DFT results

zincblende ZnTe, Fe_Zn defect / r2SCAN+rVV10 with HSE06 band edges (remark: spin-orbit coupling matters here, and is left out; less sure for a partly filled d or f shell; this method missed its lab check) / E(+/0) - E_VBM: 0.34 eV / E_CBM - E(+/0): 1.98 eV / E(0/−) - E_VBM: 1.52 eV / E_CBM - E(0/−): 0.80 eV
4H-SiC (P63mc, No. 186), H_i defect, global-minimum configuration found for each charge state / DD-r2SCAN (remark: not checked against measurements) / E(+/−) - E_VBM: 1.88 eV / pressure coefficient of ε(+1/-1) − E_V: 2 meV/GPa / pressure coefficient of the (+1/-1) transition level relative to the conduction band, as depth below the CBM: 1 meV/GPa
Ti adatom defect in free-standing monolayer WSe2 (2H phase) / r2SCAN+rVV10 (remark: such values missed their lab check) / E(2+/+) - E_VBM: -0.22 eV / E_CBM - E(2+/+): 1.93 eV / ε(+2/+1) − E_vac: -5.57 eV
Cd dissolved interstitially in low-k organosilicate glass (SiCOH) with two CH3 groups for every three Si, averaged over the lowest-energy site in each cell / DD-PBE0 on r2SCAN geometries (remark: not checked against measurements; the glass is a bond-switching model) / E(2+/+) - E_VBM: 4.17 eV / E(+/0) - E_VBM: 4.54 eV
monoclinic ZrO2, Mo_Zr defect, total magnetization (μB): 0 for q = +2, 1 for q = +1 / DD-r2SCAN / E(2+/+) - E_VBM: 2.36 eV / E_CBM - E(2+/+): 3.65 eV
c-Si, Tc_Si defect, global-minimum configuration found for each charge state / DD-r2SCAN / E(0/−) - E_VBM: 0.42 eV / pressure coefficient of ε(0/-1) − E_V: -10 meV/GPa / pressure coefficient of the (0/-1) transition level relative to the conduction band, as depth below the CBM: -7 meV/GPa; vs experiment: Si (Fd-3m): defect level below the conduction band 0.07 eV (for Tc, acceptor)
YAl3N4 (Cm), Ge on Y's site, an ordered alloy / r2SCAN with HSE06 band edges + a hydrogenic model with r2SCAN's band mass (remark: the host's gap may be too narrow; this method missed its lab check) / E(+/0) - E_VBM: 3.67 eV / E_CBM - E(+/0): 0.04 eV
O interstitial in 5:1:3 (In:Ga:Zn) amorphous In-Ga-Zn oxide, avg. over sites / DFT-HSE06 (remark: a learned potential made the glass; not checked against measurements, and a related check on crystals missed) / E(0/2−) - E_VBM: 1.41 eV
bixbyite In2O3 (Ia-3), N on O's site next to N on O's site, in its lowest form at each charge / DD-r2SCAN (remark: not checked against measurements) / E(3+/2+) - E_VBM: 1.94 eV / pressure coefficient of ε(+3/+2) − E_V: -39 meV/GPa / pressure coefficient of the (+3/+2) transition level relative to the conduction band, as depth below the CBM: 75 meV/GPa
Te-I, P_i defect / DFT-HSE06 (remark: an unsure finite-size correction; a lower state may be missing; spin-orbit coupling matters here, and is left out; a charge may not be stable; this method missed its lab check) / E(+/0) - E_VBM: 0.35 eV / E_CBM - E(+/0): 0.38 eV / E(0/−) - E_VBM: 0.35 eV / E_CBM - E(0/−): 0.38 eV
Si2ON2 (Cmc21, No. 36), Fe_i defect / DFT-HSE06 (remark: a lower state may be missing; less sure for a partly filled d or f shell; the host's gap may be too narrow; this method missed its lab check) / E(2−/3−) - E_VBM: 6.22 eV / E_CBM - E(2−/3−): 0.37 eV
alpha-Al2O3 (R-3c, No. 167), N_i defect, global-minimum configuration found for each charge state / DFT-r2SCAN (remark: the same atoms are lower as another defect; a doubtful state; not checked against measurements) / E(−/3−) - E_VBM: 5.04 eV / pressure coefficient of ε(-1/-3) − E_V: 27 meV/GPa / pressure coefficient of the (-1/-3) transition level relative to the conduction band, as depth below the CBM: 23 meV/GPa
α-GaN, Ni_Ga defect, total magnetization (μB): 3 for q = 0, 2 for q = -1 / DD-r2SCAN / E(0/−) - E_VBM: 1.80 eV / E_CBM - E(0/−): 1.89 eV
MgO (Fm-3m), interstitial Pt / DD-RSH-CAM (remark: a lower state may be missing; spin-orbit coupling matters here, and is left out; less sure for a partly filled d or f shell; a charge may not be stable; the host's gap may be too wide; this method missed its lab check) / E(2+/+) - E_VBM: 3.97 eV / E_CBM - E(2+/+): 4.56 eV / E(+/0) - E_VBM: 4.08 eV / E_CBM - E(+/0): 4.44 eV
bixbyite Y2O3, W_Y defect, lattice site of multiplicity 8 and Wyckoff letter a, bonded to 6 O, bond lengths averaging 2.28 Å / DFT-HSE06 (remark: spin-orbit coupling matters here, and is left out; less sure for a partly filled d or f shell; the host's gap may be too narrow) / E(3+/2+) - E_VBM: 2.73 eV / E_CBM - E(3+/2+): 2.92 eV / E(2+/+) - E_VBM: 3.54 eV / E_CBM - E(2+/+): 2.12 eV / E(+/0) - E_VBM: 4.08 eV / E_CBM - E(+/0): 1.57 eV
zinc-blende InAs (F-43m), Mn on In's site / DFT-HSE06 (remark: spin-orbit coupling matters here, and is left out; may be too deep; less sure for a partly filled d or f shell; this method missed its lab check) / E(0/−) - E_VBM: 0.13 eV / E_CBM - E(0/−): 0.30 eV; vs experiment: InAs (F-43m): defect level above the valence band 17 meV (for Mn, acceptor, InMnAs alloy film, lowered by acceptor concentration of 1.5e18 cm-3)